Calculated properties

- Ge-Ge scission by OH⁻(aq) (Ge model cluster: GeH2(GeH3)-GeH3), 2 extra explicit H2O, [etchant] = 1 M, direct route, no adduct: r²SCAN-D4/SMD//B3LYP-D4 (remark: this method missed its lab check; no saddle was found, so a constrained structure stands in for it) relative Gibbs free energy of transition state 1 at 25 °C (Ge–O bond making, Ge–Ge bond breaking and H transfer, separated reactants = 0) 83.7 kJ/mol